DFT results

open-framework Si (Si24) (space group Cmcm), at 600 K
functional: r2SCAN
upper cut-off frequency enclosing 50% of the integrated spectral thermal conductivity κ(ω): 90 cm-1
upper cut-off frequency enclosing 90% of the integrated spectral thermal conductivity κ(ω): 196 cm-1

Sr$_{2}$SnO$_{2}$Se$_{2}$ (space group C2/m)
functional: r2SCAN
remark: without LO-TO splitting
maximum zone-center phonon frequency (no LO-TO splitting): 582 cm-1